First-principles data

With MS2, we obtain for Ta2Si3C4Ge (I-4m2) (-3% biaxial strain in the (110) plane) a calculated band gap of 0.0 eV. Calculations on Sn5Si2C (No. 35) with DFT-HSE06 yield a calculated band gap of 0.0 eV. With DFT-HSE06, we obtain for LiCuSc2Se4 (I-42m) (+3.6% shear strain between [100] and [001]) a calculated band gap of 2.6 eV. With DFT-HSE06, we obtain for ZnSeF (C2) (+1.6% biaxial strain in the (001) plane) a calculated band gap of 2.8 eV. With DFT-r2SCAN, we obtain for Al5P3As2 (R3m) a calculated band gap of 1.6 eV. With DFT-r2SCAN, we obtain for HfTiV4Mn6 (No. 139) (remark: doubtful) a calculated band gap of 0.0 eV. Calculations on IrAl5 (No. 47) (+0.8% isotropic strain within the (010) plane) with MS2 yield a calculated band gap of 0.0 eV. Calculations on Co2MnNiB2 (Fmm2) (+2.25% shear strain between [001] and [100]) with AM05 yield a calculated band gap of 0.0 eV. With LAK, we obtain for Rb2PdOSe (Imm2) (+5.4% shear strain between [010] and [001]) a calculated band gap of 1.4 eV. With DFT-HSE06, we obtain for InGaAl2N4 (No. 166) (+2% isotropic strain within the (0001) plane) a calculated band gap of 3.0 eV. Calculations on InGa6P7 (No. 44) with DFT-HSE06 yield a calculated band gap of 2.2 eV. With M06-SX, we obtain for TaNbCo2Si2 (No. 115) a calculated band gap of 1.9 eV.